Computed values

PBEsol on r²SCAN geometries predicts that Re on Nb's site in NbN in P-6m2 (rich limits set by the pure elements or spontaneous vacancies, ignoring other compounds) (remark: not checked against measurements) has a Re impurity formation energy in the Nb-rich limit, referenced to bulk Re of 2.71 eV and a Re impurity formation energy in the N-rich limit, referenced to bulk Re of 0.05 eV. HSE06 ΔSCF predicts that a Si atom (bonded to 3 Si at 2.32 to 2.36 Å and 1 Ge at 2.41 Å; 3.8 Å from the defect's centre; 7.7 Å into the Si0.75Ge0.25 from the interface) at a Ge vacancy (charge -2; 7.7 Å into the Si0.75Ge0.25 from the interface) in a stack of SiO2/Si0.75Ge0.25(001) stack with the Si0.75Ge0.25 coherently strained to silicon (remark: atoms' shifts narrowly missed their lab check; one small model of the interface; the alloy is an ordered stand-in; the frozen core made Si's shifts 12% too large in test molecules) has a XPS binding-energy shift of Si 2p from the same atom's defect-free value of -0.79 eV. ωB97X-D3(BJ) predicts that the gas-phase protolysis transition state [WBr5···CH3CH(CH3)OH]‡ leading to W(CH3CH(CH3)O)Br4 + HBr (doublet pathway) has an interatomic distance R(H-Br) of the incipient bond of 1.57 Å and a MBO(H···Br) for the bond being formed of 0.68. HSE06 ΔSCF on r²SCAN geometries predicts that a Ga atom (with a share of the trapped electrons; neighbours O at 1.95, 1.95 and 1.98 Å; nearest metal Zn at 2.56 Å; 1.46 Å from the defect) at an O vacancy with one H 2.6 Å away (charge -1; as H on metal; the missing O was bonded to 1 Ga and 3 Zn; the metals nearest to the vacant site are Ga at 1.5 Å, Zn at 1.7 Å, Zn at 1.8 Å, Zn at 3.0 Å and Ga at 3.3 Å) in amorphous In-Ga-Zn-O (In:Ga:Zn = 1:3:2) (remark: not checked against measurements; a learned potential made the glass; metals trap two of the electrons, and in HSE06 such forms are almost never as stable as charge +1; without the cell's charged background, about 0.2 eV higher per unit of positive charge) has a Ga 2p core-level binding energy shift relative to the Ga average in the defect-free film of -0.31 eV. rev-vdW-DF2//r²SCAN+rVV10 predicts that the reaction Ga(NH2)2* + F* + NH3(g) → Ga(NH2)3* + HF(g) at a top Ga atom (originally bonded to 3 F and 2 O) on fluorinated β-Ga2O3(010), with 11.6 F per nm² (1.37 nm² cell) (remark: not checked against measurements; a state may be metastable; the surface is metastable, as it has a lower form) has a reaction energy of the ligand's uptake of 0.48 eV. r²SCAN on HSE06 geometries predicts that a N-for-O substitution adjacent to a Mg-for-Al substitution in α-Al2O3 (charge -1, spin 1/2, about C1 symmetry, nucleus: Mg with 5 O at 1.93 to 2.12 Å and 1 N at 2.18 Å, part of the defect, 2.18 Å from the atom with the most spin) has a ²⁵Mg NQCC of 4.43 MHz and a Voronoi spin population of the atom of 0.022 electrons. PBEsol predicts that randomly distributed Re_W substitutional defects in W in #229 (concentration of 25.0 per 100 host sites) has a density of states at the Fermi level of 0.69 states/(eV atom). rev-vdW-DF2 predicts that the band of the umbrella of CH3 bonded to C (mixed with the wag of CH2 bonded to C and N; 2 modes per cell) at the reacting site before the step O-H* + (O)2Hf(NEtMe)2* → (O)3Hf(NEtMe)* + HNEtMe (earlier: Hf(NEtMe)4 binds at O-H and loses NEtMe as HNEtMe, then the grafted group loses NEtMe as HNEtMe to another O-H) on amorphous SiO2 with 4.1 OH per nm² (1.5 nm² cell) (remark: such values missed their lab check in r2SCAN+rVV10; one small patch, and a learned potential made the glass) has a harmonic vibrational frequency (intensity-weighted average) of 1356 1/cm. RPBE gives Mn substituting for Si at the coincidence interface of tetragonal WSi2(110) with Ti-terminated TiN(111) (A = 0.71 nm² per solute, coincidence lattice of 4:9 surface meshes, azimuthal rotation 0.2°, TiN strained by 1.2% and 0.4%) (remark: not checked against measurements; an idealized interface, with no sites tried inside the TiN) a solute binding energy at the most stable site relative to a substitutional site in bulk WSi2, negative if bound of -0.44 eV. HSE06 predicts that near-interfacial V_O defect containing 2 added H atoms, m-HfO2(001) on a-SiO2 (2.0 Å into the a-SiO2 from interface 1) (remark: one site in one model; a metastable level; the passivant doesn't stay bonded at the defect; this method missed its lab check) has a thermodynamic transition level ε(+4/+3) referenced to the valence band maximum of monoclinic HfO2 of 3.92 eV and a thermodynamic transition level ε(+3/+2) referenced to the valence band maximum of monoclinic HfO2 of 0.95 eV. transition-state theory on r²SCAN+rVV10 predicts that the etch step (*N)2(*NH)Si(SH) + HF(g) + H2O(g) → (*N)2(*NH)SiF + H2O(g) + H2S(g) (HF replacing SH, with H2O as the proton's relay) on β-Si3N4(0001) slab capped with 6.0 NH2/nm² and 6.0 NH/nm² (periodic slab with a lateral area of 1.50 nm²) (remark: this method missed its lab check on barriers; a barrierless path may exist; a higher saddle may lie on the way) has a log10 of the rate constant in s⁻¹ for reaction from the adsorbed state at 25 °C of -20.7, a log10 of the rate constant in s⁻¹ for reaction from the adsorbed state at 250 °C of -6.1 and a log10 of the rate constant in s⁻¹ for reaction from the adsorbed state at 600 °C of 1.6. PBEsol on rescaled r²SCAN geometries gives a free-standing 0.83 nm thick (010) film of NiSi in Pnma (5 atomic layers, 300 K, current along [001]) (remark: not checked against measurements) a σ/σ_bulk (same constant τ) of 0.453.